Simulation summary

VCdAgO4 (P1) was studied in r2SCAN, where its mass density equals 5.69 g/cm3, its energy above the convex hull of competing phases equals 38 meV per atom and its cohesive energy per atom equals 4.58 eV per atom.
Within r²SCAN+rVV10, TeO2 (P2_12_12_1) is found to have an enthalpy of formation of -1.12 eV per atom. As measured, TeO2 (P41212) has a formation enthalpy of -77.69 kcal/mol, or -1.123 eV/atom (298 K).